MgCdTe2 [P-4m2] (-1.5% biaxial strain in the (001) plane) was studied in r2SCAN meta-GGA, where its unit cell dimension a equals 4.542 Å, its c-axis lattice parameter equals 6.612 Å, its ρ equals 4.771 g cm⁻³, its mean nearest-neighbour distance equals 2.798 Å, its shortest Cd–neighbor distance in the first coordination shell equals 2.832 Å and its longest Cd bond length in the first coordination shell equals 2.832 Å.

Within HSE06+BSE, magnesium oxide [P4_2/mnm, no. 136] (uniaxial strain ε = -1% along [110]) is found to have an index of refraction n at a wavelength of 589 nm accounting for electron-hole attraction of 1.818. In the lab, unstrained MgO (Fm-3m) shows a refractive index of 1.74 (at 589 nm).

Cs2CaCdSb2 [P-4m2, no. 115] was studied in r2SCAN meta-GGA, where its frequency of the lowest Γ-point optical mode (negative values denote imaginary frequencies) equals 47.42 cm-1, its Tr(κL)/3 at room temperature equals 1.052 W/(m·K), its phonon thermal conductivity κph in the plane normal to c at room temperature equals 1.292 W/(m·K), its c-axis phonon thermal conductivity κph at room temperature equals 0.573 W/(m·K) and its isotopically pure lattice thermal conductivity κ_pure at room temperature, averaged over x, y and z equals 1.057 W/(m·K).

LaGdY2Bi2 [C2/m] was studied in DFT (PBEsol), where its magnetic moment per atom equals 1.28 μB/atom.

SOCl2 [P21/m] was studied in r²SCAN+D3(BJ) (remark: without LO-TO splitting), where its highest-frequency Γ mode without LO–TO splitting equals 1246 cm-1.

Si3Ge [Fm-3m, no. 225] was studied in DFT (PBEsol), where its cell volume per atom equals 15.4 Å³ per atom.

Within DFT (PBEsol), RbSbTe2 [R-3m, no. 166] is found to have a cell volume per atom of 36.3 Å³ per atom.

MgScPt2Ga2 [P-3m1, no. 164] was studied in r2SCAN meta-GGA, where its ΔEf equals -0.94 eV atom⁻¹.